According to r2SCAN+SOC, Ta$_{3}$ZnC$_{2}$ (tantalum zinc carbide) (#194) has an electronic density of states near the Fermi level (within about 0.4 eV) of 0.370 states/eV per atom.

At the HSE03 level, the Fe-Pd-Ni compound Fe$_{4}$PdNi$_{7}$ (#2) shows an electronic density of states near the Fermi level (within about 0.4 eV) of 0.406 states/eV per atom, a spin polarization ratio near the Fermi energy of -48.58 % and a maximum atom-resolved spin moment of 3.352 μB.

At the hybrid DFT (HSE06) level, a neutral H interstitial (H$_{i}$) in Ni-Au-Cu-Sn compound Ni$_{6}$AuCu$_{2}$Sn$_{3}$ (#139) (24-atom cell) shows an electronic density of states near the Fermi level (within about 0.4 eV) of 0.337 states/eV per atom.

At the DFT-PBEsol level, Zn-site Cu (Cu$_{Zn}$) in Mg-Zn-Ga compound Mg$_{5}$ZnGa$_{2}$ (#194) (1 in 6) shows an electronic density of states near the Fermi level (within about 0.4 eV) of 0.282 states/eV per atom.

According to DFT (r2SCAN), MoSi2-type AlCr$_{2}$ has an electronic density of states near the Fermi level (within about 0.4 eV) of 0.719 states/eV per atom.

According to r2SCAN+SOC, La$_{6}$NbO$_{12}$ (lanthanum niobium oxide) (#148) has an electronic density of states near the Fermi level (within about 0.4 eV) of 0.856 states/eV per atom.

At the HSEsol level, Cu substituting for Rh in Sr2Rh2Ga3 (C2/m) (1 in 8) (remark: doubtful: the cells may differ in a second way, such as a distortion that only some of them made, so their differences needn't come from the stated change) shows an electronic density of states near the Fermi level (within about 0.4 eV) of 0.324 states/eV per atom.

According to DFT-PBEsol, the Sr-La-Cu compound Sr$_{2}$LaCu$_{9}$ (#12) has an electronic density of states near the Fermi level (within about 0.4 eV) of 0.529 states/eV per atom.

At the HSEsol level, a neutral Zn vacancy defect (Vac$_{Zn}$) in Pt-Cu-Zn compound Pt$_{2}$CuZn (#166) (36-atom cell) shows an electronic density of states near the Fermi level (within about 0.4 eV) of 0.379 states/eV per atom.

According to DFT (LDA), the Fe-Al compound Fe$_{3}$Al$_{5}$ (#123) has an electronic density of states near the Fermi level (within about 0.4 eV) of 0.789 states/eV per atom.

According to DFT (r2SCAN), Cd$_{4}$S$_{4}$SeSn (#160) has an electronic density of states near the Fermi level (within about 0.4 eV) of 0.074 states/eV per atom.

According to hybrid DFT (HSE06), Ni-site Cu (Cu$_{Ni}$) (4-fold site) in La$_{2}$RuNi$_{3}$Si$_{4}$ (lanthanum ruthenium nickel silicide) (#115) (8.33% Cu) has an electronic density of states near the Fermi level (within about 0.4 eV) of 0.358 states/eV per atom.